{"compound": "hydroxylated α-cristobalite SiO2(101) (single silanols, 4.9 OH/nm²)", "system": "band of the bend of OH bonded to Si (mixed with the Si-O stretch of OH bonded to Si; motion of the slab's own bonds; one mode per cell) at the reacting site before the step O-H* + Ru(EtCp)(dmpd) → O-Ru(EtCp)* + Hdmpd (dmpd = 2,4-dimethylpentadienyl), cell covering 1.6 square nanometres", "method": "rev-vdW-DF2", "remark": "such values missed their lab check in r2SCAN+rVV10", "vibrational frequency in the harmonic approximation [1/cm]": 976}